Relaxed structures from a DFT study of O on As's site in AlAs (F-43m)

They can include metastable forms, forms that only their symmetry keeps from distorting, and reference structures, such as a clean host or a free molecule. Many lattices were held, and may come from another functional. Learned potentials proposed many of the starting structures, and made any amorphous part.

A supercell with the defect (32 Al, 31 As and 1 O atoms, charge -1), relaxed in r2SCAN:
64
Lattice="0 0 11.3573 0 11.3574 0 -11.3574 0 0" pbc="T T T"
Al -0.073 5.735 0.013
Al -8.465 8.509 0.018
Al -5.529 5.636 0.33
Al -3.086 8.716 0.251
As -9.915 1.427 1.442
As -4.261 1.393 1.421
As -1.502 4.292 1.421
As -9.932 7.088 1.423
As -6.974 9.831 1.435
As -1.365 10.025 1.418
As -7.131 4.206 1.476
O -4.568 6.365 1.73
Al -5.021 8.237 2.193
Al -3.165 5.64 2.696
Al -0.018 2.874 2.842
Al -0.037 8.501 2.811
Al -8.469 11.264 2.814
Al -2.81 0.008 2.876
Al -5.704 2.769 2.872
Al -8.482 5.708 2.887
As -1.571 7.055 4.12
As -6.927 7.175 4.083
As -4.265 9.844 4.133
As -9.935 9.887 4.245
As -7.121 1.354 4.284
As -1.404 1.45 4.289
As -4.311 4.208 4.297
As -9.949 4.283 4.271
Al -5.73 5.711 5.641
Al -0.067 5.704 5.64
Al -8.436 8.461 5.599
Al -2.86 8.52 5.632
Al -5.649 11.266 5.633
Al -8.525 2.836 5.683
Al -2.837 2.859 5.706
Al -11.333 11.339 5.665
As -9.941 1.418 7.103
As -4.279 1.425 7.075
As -7.113 4.282 7.105
As -1.447 4.31 7.135
As -9.945 7.107 7.09
As -4.268 7.095 7.087
As -7.084 9.888 7.096
As -1.412 9.917 7.069
Al -2.823 0.018 8.467
Al -11.352 2.871 8.512
Al -5.683 2.875 8.536
Al -8.501 11.339 8.497
Al -8.489 5.702 8.573
Al -2.858 5.741 8.588
Al -5.658 8.496 8.558
Al -0.043 8.512 8.565
As -7.123 1.447 9.924
As -1.394 1.415 9.912
As -9.903 9.915 9.933
As -4.261 10.017 9.881
As -9.973 4.307 9.962
As -4.259 4.292 10.018
As -6.968 7.033 10.078
As -1.566 7.218 10.082
Al -11.3 0.02 11.339
Al -5.714 11.355 11.336
Al -2.83 2.802 11.351
Al -8.541 2.858 11.355

A supercell with the defect (32 Al, 31 As and 1 O atoms, charge -1), relaxed in HSE06:
64
Lattice="0 0 11.3573 0 11.3574 0 -11.3574 0 0" pbc="T T T"
Al -0.074 5.737 0.011
Al -8.464 8.509 0.019
Al -5.531 5.635 0.33
Al -3.091 8.717 0.26
As -9.914 1.426 1.444
As -4.26 1.393 1.421
As -1.502 4.293 1.421
As -9.931 7.088 1.423
As -6.972 9.829 1.436
As -1.363 10.026 1.418
As -7.132 4.205 1.478
O -4.57 6.369 1.723
Al -5.022 8.241 2.191
Al -3.17 5.641 2.69
Al -0.019 2.875 2.842
Al -0.038 8.499 2.812
Al -8.468 11.262 2.816
Al -2.81 0.006 2.877
Al -5.704 2.767 2.872
Al -8.481 5.709 2.89
As -1.574 7.053 4.118
As -6.921 7.18 4.076
As -4.269 9.842 4.13
As -9.935 9.884 4.246
As -7.121 1.353 4.286
As -1.404 1.45 4.29
As -4.313 4.21 4.295
As -9.949 4.284 4.272
Al -5.732 5.713 5.639
Al -0.068 5.705 5.64
Al -8.434 8.458 5.598
Al -2.86 8.52 5.631
Al -5.649 11.264 5.635
Al -8.525 2.837 5.684
Al -2.836 2.86 5.706
Al -11.332 11.338 5.665
As -9.94 1.417 7.103
As -4.278 1.425 7.074
As -7.112 4.282 7.105
As -1.447 4.311 7.135
As -9.945 7.107 7.09
As -4.267 7.095 7.086
As -7.083 9.885 7.097
As -1.412 9.916 7.068
Al -2.821 0.019 8.466
Al -11.351 2.872 8.511
Al -5.682 2.874 8.536
Al -8.5 11.338 8.496
Al -8.489 5.702 8.574
Al -2.856 5.743 8.591
Al -5.656 8.495 8.56
Al -0.044 8.51 8.567
As -7.123 1.445 9.924
As -1.393 1.416 9.912
As -9.903 9.915 9.932
As -4.258 10.016 9.882
As -9.974 4.307 9.962
As -4.259 4.292 10.017
As -6.967 7.033 10.079
As -1.57 7.223 10.087
Al -11.298 0.021 11.339
Al -5.712 11.354 11.337
Al -2.83 2.802 11.35
Al -8.542 2.857 11.354

A supercell with the defect (32 Al, 31 As and 1 O atoms, charge -1), relaxed in PBEsol:
64
Lattice="0 0 11.3573 0 11.3574 0 -11.3574 0 0" pbc="T T T"
Al -0.074 5.739 0.007
Al -8.458 8.511 0.02
Al -5.528 5.633 0.324
Al -3.102 8.693 0.274
As -9.917 1.426 1.445
As -4.26 1.391 1.42
As -1.5 4.294 1.418
As -9.929 7.091 1.419
As -1.371 10.021 1.415
As -7.132 4.202 1.475
As -6.967 9.822 1.456
O -4.568 6.369 1.724
Al -5.05 8.22 2.227
Al -3.161 5.642 2.692
Al -0.017 2.88 2.841
Al -0.039 8.498 2.81
Al -8.471 11.263 2.814
Al -2.813 0.005 2.879
Al -5.702 2.767 2.873
Al -8.475 5.715 2.882
As -1.579 7.054 4.114
As -6.903 7.195 4.058
As -4.287 9.843 4.126
As -9.936 9.884 4.244
As -7.123 1.353 4.288
As -1.402 1.451 4.291
As -4.306 4.207 4.298
As -9.946 4.294 4.269
Al -5.728 5.716 5.633
Al -0.07 5.712 5.637
Al -8.425 8.465 5.59
Al -2.866 8.527 5.626
Al -5.649 11.267 5.64
Al -8.526 2.843 5.679
Al -2.832 2.859 5.713
Al -11.33 11.34 5.665
As -9.938 1.421 7.101
As -4.28 1.425 7.078
As -7.111 4.288 7.099
As -1.446 4.318 7.138
As -9.941 7.113 7.082
As -4.267 7.096 7.083
As -7.081 9.884 7.1
As -1.412 9.915 7.066
Al -2.822 0.014 8.469
Al -11.35 2.874 8.509
Al -5.684 2.878 8.535
Al -8.501 11.339 8.495
Al -8.489 5.707 8.57
Al -2.856 5.747 8.591
Al -5.657 8.49 8.564
Al -0.045 8.51 8.567
As -7.122 1.444 9.925
As -1.391 1.413 9.911
As -9.901 9.912 9.932
As -4.255 10.006 9.89
As -9.973 4.311 9.959
As -4.258 4.292 10.013
As -6.966 7.024 10.081
As -1.577 7.231 10.092
Al -11.299 0.018 11.338
Al -2.829 2.8 11.348
Al -5.715 11.347 11.342
Al -8.545 2.856 11.35

A supercell with the defect (32 Al, 31 As and 1 O atoms, charge -1), relaxed in RPBE:
64
Lattice="0 0 11.3573 0 11.3574 0 -11.3574 0 0" pbc="T T T"
Al -0.076 5.74 0.007
Al -8.459 8.51 0.021
Al -5.531 5.629 0.315
Al -3.114 8.702 0.285
As -9.916 1.423 1.446
As -4.26 1.391 1.42
As -1.493 4.29 1.42
As -9.929 7.088 1.42
As -1.369 10.021 1.416
As -7.135 4.201 1.473
As -6.97 9.825 1.454
O -4.556 6.366 1.711
Al -5.036 8.244 2.211
Al -3.153 5.637 2.692
Al -0.013 2.877 2.843
Al -0.038 8.498 2.809
Al -8.472 11.263 2.816
Al -2.812 0.006 2.88
Al -5.702 2.768 2.872
Al -8.472 5.717 2.886
As -1.576 7.053 4.114
As -6.902 7.203 4.056
As -4.285 9.844 4.13
As -9.936 9.881 4.246
As -7.124 1.354 4.288
As -1.401 1.451 4.292
As -4.306 4.207 4.299
As -9.945 4.294 4.27
Al -5.731 5.719 5.63
Al -0.07 5.713 5.637
Al -8.428 8.457 5.593
Al -2.864 8.525 5.628
Al -5.652 11.265 5.64
Al -8.525 2.843 5.68
Al -2.832 2.859 5.714
Al -11.33 11.337 5.665
As -9.938 1.42 7.1
As -4.281 1.422 7.077
As -7.11 4.289 7.099
As -1.446 4.319 7.138
As -9.945 7.11 7.088
As -4.266 7.094 7.082
As -7.084 9.881 7.1
As -1.41 9.911 7.069
Al -2.82 0.014 8.467
Al -11.351 2.874 8.508
Al -5.684 2.875 8.532
Al -8.502 11.338 8.495
Al -8.489 5.707 8.571
Al -2.856 5.747 8.593
Al -5.657 8.49 8.562
Al -0.05 8.504 8.575
As -7.123 1.444 9.923
As -1.391 1.413 9.91
As -9.901 9.91 9.932
As -4.256 10.007 9.888
As -9.975 4.312 9.959
As -4.259 4.287 10.008
As -6.965 7.026 10.08
As -1.587 7.232 10.102
Al -11.298 0.018 11.336
Al -2.829 2.8 11.349
Al -8.548 2.855 11.35
Al -5.717 11.349 11.34
